Simulation summary

Within WC, the (001) surface of TiO2 [Pnma] (18.1 Å film) (remark: doubtful: it includes the strain energy of another functional's geometry) is found to have a surface energy of 0.92 J/m2. In experiments on TiO2 (rutile, P42/mnm), the mean surface energy is 2.2 J/m² (surface enthalpy).
Within PBEsol+D3, MgGeAs2(010) [No. 33] (thickness t = 4.2 Å) is found to have an electron affinity of 4.12 eV.